{"formula": "CoFe", "sg": "R-3m", "case": "+1.5% uniaxial strain along [0001], other dimensions held", "xc": "PET-OMat-S (machine-learned potential)", "E_strained − E_unstrained [meV/atom]": 2.249, "applied uniaxial stress (σ > 0 for tension) [GPa]": 4.155}
{"formula": "Ag3VO4", "sg": "I-42m", "xc": "DFT-PBE", "formation energy from the elements [eV atom⁻¹]": -1.08}
{"formula": "Hf2V", "sg": "P-6m2, #187", "xc": "DFT-PBEsol", "ρ [g/cm3]": 12.07, "⟨dNN⟩ [Å]": 2.788, "lattice constant a [Å]": 4.681, "unit cell dimension c [Å]": 2.959, "d_avg (Hf site to first-shell neighbours) [Å]": 3.016}
{"formula": "Ti2Co3Al3", "sg": "P-4m2, #115", "case": "-0.75% biaxial strain parallel to (001)", "xc": "DFT-PBE", "theoretical E_gap [eV]": 0.00}